Simulation summary

low-density amorphous InGaZnO4 (4.75 g/cm³), O atom (bonded to 3 In and 1 Zn; 3.35 Å from the defect) at interstitial H (charge -1; as a hydroxyl; nearest metals In at 2.7 Å, In at 2.8 Å, In at 2.8 Å, Ga at 2.8 Å and Ga at 2.9 Å) / LAK on r²SCAN geometries (remark: such values missed their lab check; a learned potential made the glass; it may ionize in a larger cell; metals trap two of the electrons, and in HSE06 such forms are almost never as stable as charge +1; includes a lasting rearrangement of the glass; the sign means little, as η is near 1) / ¹⁷O quadrupole coupling constant (C_Q): 1.62 MHz